r2SCAN run on O interstitial at the asymmetric Σ23 (5 1̄4 3)/(5̄ 1̄3 6) grain boundary in bcc Mo (40.5° misorientation), 86 sites prescreened with a machine-learned potential, this one at rank 82 from the most stable, 0.66 solute atoms per square nanometre (remark: not checked against measurements) finished: energy change on moving the solute from its most stable site in bulk Mo to this site (negative if bound) = -0.32 eV